With r2SCAN, we obtain for a (110) film of Y₅Te (~13 Å thick, outermost Y replaced by La) a density of states within about 0.2 eV of the Fermi level of 1.332 states/eV per atom. Calculations on the (1 0 0) facet of Sc₅GeTe₄ (space group No. 87) (18.2 Å thick film) with PBEsol yield a density of states within about 0.2 eV of the Fermi level of 0.561 states/eV per atom. With r2SCAN, we obtain for the (0 0 1) facet of VAl₁₂ (space group No. 204) (7.5 Å thick film) (remark: doubtful) a density of states within about 0.2 eV of the Fermi level of 0.349 states/eV per atom. Calculations on Heusler ZrNi2In (space group Fm-3m) with PBEsol yield a density of states within about 0.2 eV of the Fermi level of 0.801 states/eV per atom and a mean Fermi velocity of 3.373 10⁵ m/s.